First-principles data

Al0.9Si0.1O1.55 gate dielectric on GaN by r2SCAN with hybrid band edges (remark: a learned potential made the glass) → valence band offset (barrier for holes) 1.67 eV
interface between Pt(111) and antifluorite-structured Li2O(111) by r2SCAN+rVV10 with HSE06 band edges → Φ_Bn 5.47 eV
TiS2(0001) deposited on TiO2(110) (P42/mnm) by r2SCAN+rVV10 with HSE06 band edges → valence-band offset (TiS2 minus TiO2) 2.11 eV, conduction-band offset (TiS2 minus TiO2) -0.648 eV
Al(100)/Mg2GeO4(110) interface by r2SCAN+rVV10 (remark: this method failed a lab check: work of separation) → W_sep 2.05 J/m^2
Ge0.875Sn0.125/Si0.5625Ge0.4375 on Ge0.9Sn0.1(001) by HSE06 with spin–orbit coupling → conduction-band offset (Si0.5625Ge0.4375 minus Ge0.875Sn0.125) -0.255 eV, valence-band offset (Ge0.875Sn0.125 minus Si0.5625Ge0.4375) 0.340 eV, computed band gap E_g of Ge0.875Sn0.125 0.280 eV, computed band gap E_g of Si0.5625Ge0.4375 0.366 eV
Mg(10-11)/Sm2O2S(01-11) interface by r2SCAN+rVV10 (remark: this method failed a lab check: work of separation) → W_sep 0.804 J/m^2
MoO3(100)/RuSe2(100) interface by r2SCAN+rVV10 → W_sep 0.472 J/m^2, shortest film–substrate distance 2.11 Å, interface dipole barrier 1.96 eV
Ag(100)–single-layer TiS3 interface by r2SCAN+rVV10 with HSE06 band edges (remark: this method failed a lab check: a barrier's change between two contacts, against spectra) → Φ_Bn 0.160 eV, Φ_Bp 0.955 eV